Calculations on Y2AsTe (R-3m, #166) with r2SCAN meta-GGA yield a near-Fermi-level density of states (DOS, window half-width ≈ 0.2 eV) of 0.372 states/eV per atom and a mean Fermi speed of 6.178 10⁵ m/s. Calculations on ZrHfZn4 (F-43m) with WC yield a near-Fermi-level density of states (DOS, window half-width ≈ 0.2 eV) of 1.211 states/eV per atom.